We ran PBEsol on LaYPt2 (Amm2) and found that its DOS within ~0.2 eV of EF is 0.655 states/eV per atom and its average Fermi velocity is 4.856 10⁵ m/s.

We ran r2SCAN on BaTeSe2 (P4mm) (-2% biaxial strain in the (001) plane) (remark: doubtful: the k-points may have missed a band edge, or a crossing of bands) and found that its DOS within ~0.2 eV of EF is 0.006 states/eV per atom.

When palladium diarsenide (Pnnm) is calculated with vdW-DF2, the DOS within ~0.2 eV of EF is 0.445 states/eV per atom.

When YRh2GeAs (I4mm) is calculated with r2SCAN+SOC, the DOS within ~0.2 eV of EF is 0.547 states/eV per atom.

When Y2PdNiAl4 (Amm2) (at the lattice parameters of Y2PdAuAl4) is calculated with HSEsol, the DOS within ~0.2 eV of EF is 0.426 states/eV per atom.

We ran HSE06+D3(BJ) on TiSTe (P-6m2) (under 3 GPa pressure) and found that its DOS within ~0.2 eV of EF is 0.475 states/eV per atom, its spin polarisation near the Fermi level is 15.40 % and its maximum spin magnetic moment on a single atom is 0.080 μ_B.

When W3TiC4 (P-6m2) is calculated with mBEEF, the DOS within ~0.2 eV of EF is 0.319 states/eV per atom, the spin polarisation near the Fermi level is 34.05 % and the maximum spin magnetic moment on a single atom is 0.468 μ_B.

We ran rVV10 on Ni2Se (Cmcm) and found that its DOS within ~0.2 eV of EF is 1.212 states/eV per atom.

We ran vdW-DF-cx on CsRbAuF6 (Cm) (+3% (010) biaxial strain) (remark: doubtful: the average over energy may be far from the value at the Fermi level itself, and can even change the other way) and found that its DOS within ~0.2 eV of EF is 0.603 states/eV per atom.

We ran HSE06 on ordered Pt3Si0.5Ge1.5 (C2/m) (uniaxial [100] strain of +1.6%) and found that its DOS within ~0.2 eV of EF is 0.298 states/eV per atom, its strain energy is 1.704 meV per atom and its σ (uniaxial, tension positive) is 2.186 GPa.

We ran HSE06 on ordered Ru2Ge0.5Si0.5 (P4/mmm) and found that its DOS within ~0.2 eV of EF is 0.907 states/eV per atom.

We ran AM05 on CrB-type niobium monoboride (Cmcm) (+1.6% equibiaxial strain in (001), other strain components zero) and found that its DOS within ~0.2 eV of EF is 0.248 states/eV per atom, its average Fermi velocity is 5.825 10⁵ m/s, its strain energy is 11.38 meV per atom and its avg. in-plane stress (+ = tension) is 10.04 GPa.